Computed values

Ta-doped Σ11 (113)[11̄0] symmetric tilt grain boundary in fcc Ir (one Ir atom replaced by solute per 0.86 nm² of GB, 2.3 Å from the boundary plane) was studied in DFT (r2SCAN) (remark: this method missed its lab check), where its solute segregation energy, referenced to a substitutional site in bulk Ir (negative values favour segregation) equals -0.04 eV.